Simulation summary

| formula | case | method | remark | E_TS − E(separated reactants) [eV] | surface reaction barrier starting from the adsorbed state [eV] |
|---|---|---|---|---|---|
| methyl-functionalized amorphous SiO₂ (model of SiOCH) with 2.8 Si-CH₃/nm² and 1.4 OH/nm² | reaction O-[C6H15Si]* + Ru(EtCp)2 → O-Ru(EtCp)* + [C6H15Si]EtCp (Ru(EtCp)2 = bis(ethylcyclopentadienyl)ruthenium) at a full inhibitor layer of (tert-butyl)(dimethylamino)dimethylsilane (bound by SiMe2(tBu)(NMe2) + H* → SiC6H15* + C2H7N; 0.7 per nm²), in-plane cell area 1.45 nm² | optB88-vdW//r2SCAN+rVV10 | not checked against measurements; a structure isn't fully relaxed; from a constrained structure, not a true saddle; one patch of a glass that a learned potential made; the slab may have a lower form | 2.41 | 3.50 |